We ran rSCAN on Pb4Te2BrCl3 (Cm) and found that its CBM effective mass is 0.25 m_e.